Computed values

At the rev-vdW-DF2//r²SCAN+rVV10 level, the reaction [C2H5S2]* + Ru(tmm)(CO)3 → [C2H5S2]Ru(tmm)(CO)2* + CO (Ru(tmm)(CO)3 = tricarbonyl(trimethylenemethane)ruthenium) at a full inhibitor layer of 1,2-ethanedithiol (bound by ethanedithiol → C2H5S2* + ½ H2; 3.2 per nm²) on clean ruthenium (0001) surface (in-plane cell area 1.57 nm²) (remark: not checked against measurements) shows a net reaction energy with reactants and products at infinite separation of 0.82 eV.

At the transition-state theory on ωB97M-V//r²SCAN+rVV10 level, MoF6 adsorbed on hydroxylated monoclinic HfO2(-111), with 2.3 terminal OH and 2.3 bridging OH per nm² (1.31 nm² cell, gas at 10 Pa) (remark: not checked against measurements; includes a rearrangement of the surface; the adsorbed molecule has a nearly broken bond; the reference surface relaxed to a lower form) shows a log10 θ_mol,eq (fractional, non-reactive) at 250 °C of 0.0.

According to transition-state theory on rev-vdW-DF2//r²SCAN+rVV10, the reaction [C6H6N]* + ZrCl4 → Cl* + [C6H6N]ZrCl3 at a full inhibitor layer of aniline (bound by aniline → C6H6N* + ½ H2; 4.5 per nm²) on bare (100) face of TiN (in-plane cell area 1.78 nm², pressure of the gas 10 Pa) (remark: not checked against measurements; from a constrained structure, not a true saddle; in the adsorbed product the ligand only bridges to the surface; the constraint may raise the top; with estimated vibrations) has a base-10 logarithm of the per-site net rate in s⁻¹ at 150 °C, assuming no competing reactions of -17.9, a base-10 logarithm of the per-site net rate in s⁻¹ at 250 °C, assuming no competing reactions of -14.8 and a base-10 logarithm of the per-site net rate in s⁻¹ at 350 °C, assuming no competing reactions of -12.6.

At the transition-state theory on rev-vdW-DF2//r²SCAN+rVV10 level, the reaction O-[C3H9Si]* + Ru(acac)3 → O-Ru(acac)2* + [C3H9Si]acac (Ru(acac)3 = tris(acetylacetonato)ruthenium) at a full inhibitor layer of (dimethylamino)trimethylsilane (bound by SiMe3(NMe2) + H* → SiC3H9* + C2H7N; 2.8 per nm²), less one molecule per cell, on amorphous SiO2 with 4.1 OH per nm² (1.45 nm² cell, gas at 10 Pa) (remark: not checked against measurements; a higher saddle may lie on the way; crowded by its periodic images; one patch of a glass that a learned potential made; the slab has a lower form; with estimated vibrations) shows a log10 of the first-order rate constant for reaction of the adsorbed species, in s⁻¹, at 250 °C of -23.2.

At the transition-state theory on rev-vdW-DF2//r²SCAN+rVV10 level, the reaction [C6H13S]* + Ru(tmm)(CO)3 → [C6H13S]Ru(tmm)(CO)2* + CO (Ru(tmm)(CO)3 = tricarbonyl(trimethylenemethane)ruthenium) at a full inhibitor layer of hexanethiol (bound by HexSH → C6H13S* + ½ H2; 6.1 per nm²) on clean copper (111) surface (in-plane cell area 1.48 nm², pressure of the gas 10 Pa) (remark: not checked against measurements; a structure isn't fully relaxed; from a constrained structure, not a true saddle; its electronic state is in doubt; with estimated vibrations) shows a log10 of the first-order rate constant for reaction of the adsorbed species, in s⁻¹, at 250 °C of -79.4.

At the transition-state theory on optB88-vdW//r²SCAN+rVV10 level, the reaction AlEt3 → C6H14Al* + H* (by C-H scission; AlEt3 = triethylaluminium) at a full inhibitor layer of butanethiol (bound by BuSH → C4H9S* + ½ H2; 6.1 per nm²) on clean tungsten (110) surface (in-plane cell area 1.48 nm², pressure of the gas 10 Pa) (remark: not checked against measurements; from a constrained structure, not a true saddle; the final products' energy is unknown; with estimated vibrations) shows a base-10 logarithm of the per-site net rate in s⁻¹ at 150 °C, assuming no competing reactions of -42.1, a base-10 logarithm of the per-site net rate in s⁻¹ at 250 °C, assuming no competing reactions of -34.7 and a base-10 logarithm of the per-site net rate in s⁻¹ at 350 °C, assuming no competing reactions of -29.6.